Calculated properties

molybdenite (molybdenum disulfide) (P6_3/mmc), titanium dopant on a molybdenum site, net spin moment: 1 μB for charge -1, 0 μB for charge -2 by HSE06 (remark: an unsure charge correction) => mass-weighted displacement ΔQ between the charge states (-1/-2) 0.47 amu^½ Å, largest displacement of an atom between the charge states (-1/-2) 0.02 Å
amorphous In-Zn mixed oxide with a molar In-to-Zn ratio of 1:2, H atom (neighbours Zn at 1.62 Å (which has 3 O), In at 2.12 Å (4 O); nearest O at 2.73 and 2.83 Å) at an O vacancy holding two H (charge 0; as two H on metals; the missing O was bonded to 2 In and 2 Zn; nearest metals Zn at 1.9 Å, In at 2.4 Å, Zn at 2.6 Å, In at 2.8 Å and Zn at 3.0 Å) by LAK on r2SCAN geometries (remark: such values missed their lab check, which had only other elements; a learned potential made the glass) => quadrupole coupling C_Q of ²H 0.050 MHz, field-gradient asymmetry η 0.52
non-polar orthorhombic (Pbcn) Hf0.5Zr0.5O2 with Ba on 6.25% of the cation sites and Nb on 12.5% of the cation sites, stress-free, one quasi-random Hf13Zr13Nb4Ba2O64 cell by r2SCAN (remark: not checked against measurements) => shortest edge of the pseudocubic cell 4.968 Å, middle edge of the pseudocubic cell 5.253 Å, longest edge of the pseudocubic cell 5.706 Å
α-Al2O3 (R-3c), interstitial Ir, charge -2, spin 1/2, about C1 symmetry, nucleus: Al with 6 O at 1.84 to 1.99 Å, 4.37 Å from the atom with the most spin by HSE06 (remark: a lower, rearranged state exists) => quadrupole coupling eQVzz/h of ²⁷Al -4.78 MHz, field-gradient asymmetry η 0.59, net spin on the atom (in its Voronoi cell) 0.011 electrons, net s spin on the atom (in its PAW sphere) 0.004 electrons, net p spin on the atom (in its PAW sphere) 0.005 electrons, net d spin on the atom (in its PAW sphere) 0.002 electrons
clean (10-10)-oriented AlN surface, Hf atom (bonded to 4 N, and to 2 N of the surface) of intact adsorbed Hf(NEtMe)4, areal coverage of 0.59 per square nanometer by r2SCAN ΔSCF on r2SCAN+rVV10 geometries (remark: not checked against measurements; partly dissociated, with a bond stretched by over 18%; at best metastable, as a reacted form is lower; less sure for a transition metal in a compound) => core-level Hf 4f7/2 binding-energy shift (relative to Hf bonded to 4 N in gaseous Hf(NEtMe)4) 1.53 eV, initial-state part of the Hf 4f7/2 shift (relative to Hf bonded to 4 N in gaseous Hf(NEtMe)4) 2.75 eV, final-state (screening) part of the Hf 4f7/2 shift (relative to Hf bonded to 4 N in gaseous Hf(NEtMe)4) -1.22 eV
amorphous Ga-Zn oxide (Ga:Zn = 2:1), O atom (bonded to 2 Ga and 2 Zn; 2.91 Å from the defect) (the lower in coupling of 2 such) at an O vacancy holding one H (charge +1; as H on metal; the missing O was bonded to 3 Ga; nearest metals Ga at 1.6 Å, Ga at 2.7 Å, Ga at 3.2 Å, Ga at 3.4 Å and Zn at 3.4 Å) by HSE06 on r2SCAN geometries (remark: such values missed their lab check; a learned potential made the glass) => quadrupole coupling C_Q of ¹⁷O -4.11 MHz
Ir (Fm-3m), cleavage through a sheet of interstitial H in the (111) plane, 5.21 H per nm² or 1 per 3 primitive cells of the plane, neutral cell, cut between atomic planes 2.22 Å apart by r2SCAN+rVV10 on r2SCAN geometries (remark: not checked against measurements) => relaxed work of separation (both faces together) 4.56 J/m²
bare Ru(0001) surface, band of the C-O stretch of CO bonded to W (the lower in wavenumber of 2 such; 2 modes per cell) at the reacting site after the step W(CO)6 → W(CO)5* + CO*, 1.0 nm² surface cell by r2SCAN+rVV10 (remark: not checked against measurements; the product may have lower forms) => infrared intensity (per cell, field normal to the surface) 23 km/mol
I(ads) on TaSi2(10-12) (Si termination, Br precoverage 7.9 nm⁻²), supercell area of 1.53 nm² by rev-vdW-DF2 (remark: the surface itself rearranges; the layer rearranges into a higher form than its reference, and a lower one may exist; an adsorbed state may be short-lived; the layer has a lower arrangement that the search missed; may include a further rebuilding of the surface) => shortest bond from adsorbate I to surface Si 2.52 Å, shortest bond from adsorbate I to surface Ta 2.95 Å
amorphous In-Zn oxide (In:Zn = 1:5), mean spectrum of 8 random O atoms, defect-free, quenched sample 4, 1 eV broadening, energy scale calibrated to ZnO's measured peak by r2SCAN with a full core hole (remark: such values missed their lab check; a learned potential made the glass) => onset of the O K-edge absorption (where the cross-section reaches 0.25 Mb) 531.78 eV, centroid of the O K-edge absorption (over 528 to 548 eV) 538.66 eV, peak energy of the O K-edge absorption (1st of 2 peaks) 534.9 eV, peak energy of the O K-edge absorption (2nd of 2 peaks) 538.2 eV
W/o-Hf0.5Zr0.5O2/W stack in short circuit ((001)-oriented Pca2_1 film, (110)-oriented metal), 8 cation planes thick, ordered alloy, bcc W strained to fit the film, abrupt single-domain model, polarization counted from cubic fluorite, with Mo in place of all the outermost cations and 1 O added for each outermost cation at its top interface by RPBE on r2SCAN+rVV10 geometries (remark: not checked against measurements; an energy is sensitive to spin) => energy difference between the polarities (polarized up minus down) -0.82 J/m²
additional boron atom in the amorphous Ta4N matrix, starting positions at the largest voids, after relaxation, mean over sites by r2SCAN (remark: this method missed its lab check; a learned potential made the glass; single hops understate the barrier to diffusion) => barrier of the easiest single hop 1.75 eV, solution energy at the easiest hop's saddle (against bulk B) 0.45 eV
Rh(Me-amd)(CO)2 adsorbed on Rh(111) precovered with 5.1 C2H5 per nm², 1.57 nm² cell, Me-amd: N,N'-dimethylacetamidinate by rev-vdW-DF2 (remark: a ligand is bound by another atom than usual) => Rh-O bond length within the adsorbate 2.11 Å, longest C-O bond length within the adsorbate 1.26 Å
perovskite cell of 8 BaTiO3 units with co-substitution of 1 Ba by Na and 1 Ti by Ta, monoclinic Cm, one special quasirandom structure, stress-free, pseudocubic axes a ≤ b ≤ c by PBEsol (remark: not checked against measurements; includes local shifts around the defects) => mean polar displacement of Ti along a 0.100 Å, mean polar displacement of Ti along b 0.100 Å, mean polar displacement of Ti along c 0.099 Å
zinc-blende GaP (F-43m), Nb on Ga's site, net spin 2 μB at charge 0 and 1 μB at charge -1 by HISS (remark: the spin is unsure; such barriers missed their lab check, and real ones can be far lower) => classical capture barrier from the configuration-coordinate curves (electron capture at charge 0) 0.00 eV, Marcus capture barrier (electron capture at charge 0) 0.00 eV
amorphous In-Ga mixed oxide with a molar In-to-Ga ratio of 1:1, O atom (bonded to 3 In and 1 Ga; 3.14 Å from the defect) at an O vacancy with one H 2.5 Å away (charge -1; as H on metal; the missing O was bonded to 3 In; the metals nearest to the vacant site are In at 1.6 Å, In at 1.9 Å, In at 2.2 Å, Ga at 3.2 Å and In at 3.5 Å) by HSE06 on r2SCAN geometries (remark: such values missed their lab check; a learned potential made the glass; metals trap two of the electrons, and in HSE06 such forms are almost never as stable as charge +1) => quadrupole coupling C_Q of ¹⁷O 3.35 MHz
wurtzite GaN (P63mc), As on N's site next to Ca on Ga's site, in its lowest form at each charge by HSE06 (remark: a charge isn't stable at this strain; not checked against measurements) => change in formation energy at +2% biaxial strain in the (001) plane (charge +1, Fermi level at the valence band top) -853 meV
Al(C2H5)2Cl on Al/Cu-terminated η2-CuAl(001) (axis setting b < c < a) by RPBE//rev-vdW-DF2 (remark: the same calculation in rev-vdW-DF2 missed its lab check) => adsorption energy (negative if bound) -0.71 eV, formation energy (against Al(s), CH4(g), HCl(g) and H2(g)) 1.43 eV
normal spinel magnesium aluminate, vanadium dopant on an aluminum site by G₀W₀@r2SCAN + r2SCAN relaxation energies (remark: less sure for a partly filled d or f shell; the host's gap may be too narrow; not converged with the cell's size; not checked against measurements) => transition level above valence band (+2/+1) 2.01 eV
threefold-coordinated Si atom with one dangling bond and three O neighbours, near the interface between SiO2 and Si0.5Ge0.5(001) strained to the Si lattice, 3.6 Å into the amorphous SiO2 from interface 2, total charge 0, reaction: Si-H → bare Si + H on a nearby anion by RPBE + transition-state theory with a kT/h prefactor (remark: one path at one site in one model; the same calculation in HSE06 missed its lab check) => log10 of the zero-point-corrected forward rate per second (at 125 °C) -29.9, log10 of the zero-point-corrected forward rate per second (at 400 °C) -12.2, log10 of the zero-point-corrected reverse rate per second (at 125 °C) -0.2, log10 of the zero-point-corrected reverse rate per second (at 400 °C) 5.4
hydroxylated monoclinic HfO2(-111), with 2.3 terminal OH and 2.3 bridging OH per nm², band of the Hf-O stretch of OH bonded to two Hf (the lower in wavenumber of 2 such; one mode per cell) at the reacting site before the step O-H* + O-HfCl3* → (O)2HfCl2* + HCl (earlier: HfCl4 binds at O-H and loses Cl as HCl), 1.3 nm² cell by rev-vdW-DF2 (remark: such values missed their lab check in r2SCAN+rVV10; less sure, as it couples to atoms that were held) => harmonic wavenumber 421 cm-1
clean Si(001)-2×1, with its top layer of As, reaction Te (adatom) + As (top layer) → Te (top layer) + As (adatom) (incorporation of an adatom), 2.36 nm² cell by RPBE//r2SCAN+rVV10 (remark: not checked against measurements) => incorporation energy (negative if favourable) 0.87 eV
In-Ga-Zn oxide (amorphous, 3:2:1 metal atomic ratio), In atom (bonded to 6 O; 3.81 Å from the defect) at an O vacancy holding two H (charge 0; as two H on metals; the missing O was bonded to 2 In, 1 Ga and 1 Zn; nearest metals Zn at 1.7 Å, Ga at 2.0 Å, In at 2.8 Å, In at 2.8 Å and In at 3.2 Å) by r2SCAN (remark: such values missed their lab check, which had only other elements; a learned potential made the glass; includes a lasting rearrangement of the glass) => quadrupole coupling C_Q of ¹¹⁵In 254 MHz, field-gradient asymmetry η 0.45
the aqueous cleavage of the Si-O bond of SiF3-OSiH3 (a cluster model of SiO2) by HF, 6 further explicit waters, etchant at 1 mol/L, associative path by ωB97M-V/SMD//B3LYP-D4 (remark: this method missed its lab check) => Gibbs energy of the product complex relative to the separated reactants (25 °C) -0.7 kJ/mol